At the r2SCAN+rVV10 level, Mo(110)-supported Sb5 cluster (most favorable lying-down configuration) shows a shortest Sb-Sb distance within the cluster of 3.11 Å, a shortest distance to a surface Mo atom of 2.67 Å, a net Bader charge on the cluster of -1.30 e, a net Hirshfeld spin moment on the cluster of 0.0 μB and an adhesion energy against the free cluster frozen in this shape (positive if bound) of 18.15 eV.
At the rev-vdW-DF2//r2SCAN+rVV10 level, neopentane adsorbed on α-cristobalite SiO2(101) with 4.9 single silanols per nm² (0.61 intact molecules per nm²) (remark: the same calculation in r2SCAN+rVV10 missed its lab check) shows an adsorption energy (negative if bound) of -0.29 eV.
According to r2SCAN+rVV10 + harmonic transition-state theory on rescaled rev-vdW-DF2 geometries and vibrations, outward diffusion of H at the Al/Ir-terminated IrAl(110) surface (the most weakly bound atom of an adsorbed layer of 9.8 H atoms/nm² (5 per cell), with the others left on the surface, from its most stable site 2.15 to 4.3 Å deep to that up to 2.15 Å deep, no tunneling) (remark: not checked against measurements) has a log10 of the rate constant in s⁻¹ (200 °C) of 10.5, a log10 of the rate constant in s⁻¹ (300 °C) of 11.0 and a log10 of the rate constant in s⁻¹ (400 °C) of 11.3.
At the HSE06 on r2SCAN geometries level, Al2O3 (R-3c) (corundum-type structure, in tension along [10-10], other stresses relaxed) (remark: the same calculation in r2SCAN missed its lab check) shows an ideal tensile strength (estimated at r2SCAN's peak strain) of 28.7 GPa.
At the optB88-vdW//r2SCAN+rVV10 level, bis(diethylamino)silane adsorbed on clean tungsten (110) surface (lateral cell area: 1.13 nm²) (remark: not checked against measurements; crowded by its periodic images) shows a molecular adsorption energy (negative if bound) of -3.40 eV.
At the r2SCAN+rVV10 level, a free-standing (110) slab of polar orthorhombic (Pca21) HfO2 with 8 cation layers (polar along c, peroxide formed by adding 1 O to each face of the 36 Å² cell) (remark: not checked against measurements) shows a mean cation Bader charge in cation layer 7 (counted from the face with the higher vacuum level) of 2.65 e and a mean cation Bader charge in cation layer 8 (counted from the face with the higher vacuum level) of 2.60 e.
According to r2SCAN ΔSCF on r2SCAN+rVV10 geometries, an N atom (in H3N2; bonded to 2 H and N, and to Ru of the surface) of the adsorbed product of the step N2H4 → NHNH2* + H* (N2H4 dissociates at a bond to H) on Ru(0001)-(2×2) with 0.25 ML of O in hcp sites (adsorbate coverage of 0.99 per nm²) (remark: not checked against measurements; the product may have lower forms) has a core-level N 1s binding-energy shift (relative to N bonded to 2 H and N in gaseous N2H4, after adding the adsorbate-free surface's work function) of -0.16 eV, an initial-state part of the N 1s shift (relative to N bonded to 2 H and N in gaseous N2H4, after adding the adsorbate-free surface's work function) of 3.41 eV and a final-state (screening) part of the N 1s shift (relative to N bonded to 2 H and N in gaseous N2H4, after adding the adsorbate-free surface's work function) of -3.57 eV.
According to LAK + Landauer transport, the fcc Ir(111) / D022 Al3Nb(112) junction (from bottom to top, interface supercell of 13:3 surface cells, strain no more than 2.2%, close-packed rows 21° off those of the crystal before) (remark: the same calculation in r2SCAN missed its lab check on sharp joins of pure metals; an idealized interface; sensitive to the cell, as the crystal has few channels) has a specific resistance of 9.17 fΩ m², a mean electron reflection probability (incident from the lower Ir) of 96.4 %, a mean electron reflection probability (incident from the upper Al3Nb) of 25.6 % and a Landauer conductance per area of 0.06656 ×10¹⁵ S/m².
According to PBE0-D3(BJ)//ωB97X-D3(BJ), dissociative ionization of gaseous FeBr2 into FeBr + Br⁺ + 2 e⁻ by electron impact (remark: not checked against measurements; a ground state's spin is unsure) has a thermochemical threshold energy at 0 K of 15.80 eV.
According to HSE06 on r2SCAN geometries, a Zn atom (bonded to 5 O; 3.67 Å from the defect) at interstitial H (charge +1; as a hydroxyl; nearest metals In at 2.6 Å, In at 2.6 Å, Zn at 2.8 Å, Ga at 3.0 Å and Ga at 3.0 Å) in a-InGaZnO4 at a low density of 5.53 g/cm³ (remark: such values missed their lab check; a learned potential made the glass) has a quadrupole coupling C_Q of ⁶⁷Zn of -12.5 MHz.
According to transition-state theory with Eckart tunneling on PW6B95-D3(BJ)//ωB97X-D3(BJ), the gas-phase silylation SiH2Cl2 + SiH2Cl2 → SiHCl2SiHCl2 + H2 (remark: not checked against measurements) has a log10 of the rate constant in cm³ molecule⁻¹ s⁻¹ (100 °C, high-pressure limit) of -50.7, a log10 of the rate constant in cm³ molecule⁻¹ s⁻¹ (200 °C, high-pressure limit) of -43.1, a log10 of the rate constant in cm³ molecule⁻¹ s⁻¹ (300 °C, high-pressure limit) of -38.1 and a log10 of the rate constant in cm³ molecule⁻¹ s⁻¹ (400 °C, high-pressure limit) of -34.5.
According to PBE0-D3(BJ)//ωB97X-D3(BJ) (ωB97X-V for some structures), the gas-phase reaction MoCl5 + SiH3NHSiH3 → Mo(N(SiH3)2)Cl4 + HCl (second reactant: a molecular model of an imide bridge; surface modeled: silicon nitride) (remark: not checked against measurements) has an activation enthalpy at 298 K (from separated reactants, doublet path) of 19.2 kJ/mol.
According to rev-vdW-DF2, the reaction CH3C(O)2N* → CH3C(O)N* + O* on Cu(111) (remark: this method missed its lab check) has an activation barrier from the adsorbed reactant of 0.09 eV.
According to DD-r2SCAN, the point defect Pt(i) in beta-silicon nitride (P63/m) (total magnetic moment 0 μB for q = +2 and 1 μB for q = +1) (remark: the spin is unsure; a lower electronic state was found; such values missed their lab check) has an emission width at 0 K (electron capture at charge +2) of 0.66 eV.
At the HSE06 on r2SCAN geometries level, an O atom (bonded to 3 Ga; 3.96 Å from the defect) at interstitial H (charge +1; as a hydroxyl; nearest metals Ga at 2.4 Å, Ga at 2.5 Å, Ga at 2.6 Å, Ga at 2.6 Å and Ga at 2.7 Å) in amorphous Ga2O3 (remark: such values missed their lab check; a learned potential made the glass) shows a quadrupole coupling C_Q of ¹⁷O of 5.33 MHz.
At the r2SCAN+rVV10 level, one Ta atom on free-standing monolayer 1T-HfS2 with one S vacancy in the upper face (where it lands from above, in a periodic sheet of 47 atoms) shows a highest filled level relative to the vacuum (on the atom's side) of -5.31 eV and a lowest empty level relative to the vacuum (on the atom's side) of -4.73 eV.
At the r2SCAN-D4/SMD//B3LYP-D4 with no outer waters and a literature proton hydration energy level, the aqueous equilibrium [Zr(HPO4)(OH)2(H2O)3] ⇌ [Zr(HPO4)(OH)3(H2O)2]⁻ + H⁺ (ligand, in any protonation state: phosphate) (remark: the same calculation in ωB97M-V/SMD missed its lab check; the method's mean absolute error on like measurements is 4.0 log units) shows a pKa at 25 °C of 2.9.
At the optB88-vdW//r2SCAN+rVV10 level, the reaction SiMe2(NMe2)2 → SiC6H18N2(H)* (in which the surface's O-H bond parts, with what it took from the surface in brackets; SiMe2(NMe2)2 = bis(dimethylamino)dimethylsilane) on amorphous MoO3 with 4.1 × 10¹⁴ OH/cm² (model of Mo native oxide) (lateral cell area: 1.46 nm²) (remark: not checked against measurements; one patch of a glass that a learned potential made) shows a reaction energy (from the separated reactants to the adsorbed products) of -1.83 eV.
At the ωB97M-V//ωB97X-D3(BJ) level, gaseous Hf(NH2)2⁻ (anion of: diamidohafnium) (remark: more diffuse functions might bind the anion more) shows a ground-state spin multiplicity of 2.
At the r2SCAN level, the (211) surface of Si (Fd-3m) (18.9 Å slab, a cut that shares one atomic plane's atoms between the two sides, reconstructed in a cell of 3.85 × 18.84 Å, for the Si atom 0.47 Å below the outermost atom) (remark: may depend on the slab's thickness; the slab may have begun to change phase, so it may depend on the thickness) shows a Bader charge of 0.07 e, a shortest Si-Si distance of 2.352 Å and an atomic magnetic moment of 0.24 μB.
At the scalar-relativistic CCSD(T) level, the beryllium–bromine neutral-atom pair in isolation (lowest state found, referenced to the free atoms) (remark: not checked against measurements) shows an interaction energy (0.8 Å apart) of 77.32 eV, an interaction energy (0.9 Å apart) of 51.17 eV, an interaction energy (1 Å apart) of 33.34 eV, an interaction energy (1.1 Å apart) of 20.86 eV, an interaction energy (1.2 Å apart) of 12.21 eV and an interaction energy (1.3 Å apart) of 6.354 eV.
According to DD-PBE0, an O vacancy holding two H in amorphous In-Ga-Zn oxide (In:Ga:Zn = 10:1:1) (7 sampled sites that can trap electrons, Fermi level at the conduction band minimum) (remark: a learned potential made the glass; not checked against measurements) has a share of sites whose stable charge is +2 of 100 %.
At the HSE06 ΔSCF level, an O atom (bonded to 1 Si at 1.61 Å and 1 Hf at 1.98 Å with an angle of 171°; 1.0 Å into the amorphous HfO2 from the interface) in a stack of HfO2/Si(001) (remark: atoms' shifts narrowly missed their lab check; one small model of the interface) shows a core-level O 1s binding-energy shift (relative to the mean line inside the amorphous HfO2) of -0.02 eV.
According to r2SCAN+rVV10, one H2 molecule in a-SiOₓ (x = 1.5, Si44O66 model) (min.-energy site, 1 cell, d(center–nearest atom) = 3.05 Å in pristine glass, min. contact d(H···O) = 2.89 Å) (remark: not checked against measurements; the glass is a bond-switching model) has a solution energy (from the free gas, negative if bound) of -0.14 eV and a zero-point correction to the solution energy of 0.05 eV.
At the CCSD(T)//ωB97X-D3(BJ) level, the gas-phase ion-pair formation e⁻ + AlHMe → AlMe⁺ + H⁻ + e⁻ (remark: not checked against measurements) shows a thermochemical threshold energy at 0 K of 9.06 eV.
At the r2SCAN level, an O atom (bonded to 2 In and 2 Zn; 3.24 Å from the defect) at an O vacancy holding one H (charge +1; as H on metal; the missing O was bonded to 2 In and 2 Zn; nearest metals Zn at 1.9 Å, In at 2.0 Å, In at 2.2 Å, Zn at 2.4 Å and Zn at 3.0 Å) in amorphous In-Ga-Zn oxide (In:Ga:Zn = 5:1:6) (remark: not checked against measurements; a learned potential made the glass; without the cell's charged background, about 0.2 eV higher per unit of positive charge; with the core hole its sign may differ) shows an initial-state O 1s binding-energy shift (relative to its element's mean in the defect-free film) of -0.28 eV and an initial-state O 1s binding-energy shift (relative to the same atom without the defect) of -0.02 eV.
According to harmonic transition-state theory on optB88-vdW//rev-vdW-DF2, dissociation of adsorbed SiH2N(CH3)2 into SiHN(CH3)2* and H* on Si-terminated C54 TiSi2(111) (remark: the same calculation in rev-vdW-DF2 missed its lab check on barriers) has a log10 of the forward rate constant in s⁻¹ (200 °C) of 5.4, a log10 of the forward rate constant in s⁻¹ (300 °C) of 6.8, a log10 of the forward rate constant in s⁻¹ (400 °C) of 7.7 and a log10 of the backward rate constant in s⁻¹ (300 °C, per site at unit coverages) of 7.2.
According to r2SCAN+rVV10//rev-vdW-DF2, the reaction AlH2(EtCp)* → AlH2* + (EtCp)* on Al/Ni-terminated NiAl(110) (remark: the same calculation in rev-vdW-DF2 missed its lab check; the saddle has no imaginary mode on a rigid slab; the barrier may be far too high, as the path may not begin at the reactant's lowest pose; DFT didn't follow the whole path; the saddle is mainly another motion than the bond's breaking) has an activation barrier from the adsorbed reactant of 0.71 eV and an energy of the transition state relative to the gas-phase reactant of -2.02 eV.
At the DD-PBE0 level, nitrogen substituting for oxygen in amorphous indium zinc oxide with In:Zn = 1:1 (fourfold oxygen site, In–O bonds of 2.08, 2.09, 2.26 and 2.33 Å before substitution, ε_F at the CBM, ½N2 and ½O2 as references) (remark: a learned potential made the glass; not checked against measurements, and a related check on crystals missed; one site in one model) shows a formation energy (charge +1) of 6.14 eV.
According to DD-PBE0 on r2SCAN geometries, an Li atom inserted into amorphous WO3 (q = +1, E_F = E_g/2 above the VBM, average of the lowest-energy sites of all cells) (remark: not checked against measurements; a learned potential made the glass; the glass settled further in some cells) has a solution energy (against a free Li atom) of -6.69 eV.
According to ωB97X-D3(BJ), gaseous VCl3(SMe) (name: trichloro(methanethiolato)vanadium) has a shortest V-Cl distance (center to ligand) of 2.134 Å, a longest V-Cl distance (center to ligand) of 2.139 Å, a V-S distance of 2.142 Å, a smallest Cl-V-Cl angle of 112 degrees, a largest Cl-V-Cl angle of 115 degrees and a smallest Cl-V-S angle of 104 degrees.
At the PBEsol level, tetragonal (P42/nmc) HfO2 with Sc on 18.8% of the cation sites and compensating vacancies on 4.69% of the O sites (stress-free, one quasi-random Hf26Sc6O61 cell) (remark: not checked against measurements; the tetragonal cell is distorted, and is tetragonal only on average; nearer to cubic than to tetragonal) shows a shortest edge of the pseudocubic cell of 5.058 Å, a middle edge of the pseudocubic cell of 5.062 Å and a longest edge of the pseudocubic cell of 5.078 Å.